compound; system; functional; remark; lg of the substrate-to-substrate uptake rate ratio, W(110) divided by Si3N4, T = 150 °C
adsorbate-free W(110) against non-crystalline Si3N4 with 4.3 NH2 and 4.3 NH per square nanometre; "initial uptake of bis(cyclopentadienyl)dihydridomolybdenum after the inhibitor aniline (100 Pa; a full layer wherever it stays), precursor pressure of 10 Pa"; transition-state theory on rev-vdW-DF2//r2SCAN+rVV10 (no better than guessing on published processes); "this method missed its lab check on sticking probabilities; first steps on ideal surfaces, not a film's selectivity; one patch of a glass that a learned potential made; the slab has a lower form; this approach missed its lab check on selectivity; uptake on W(110) may be too high"; 21.3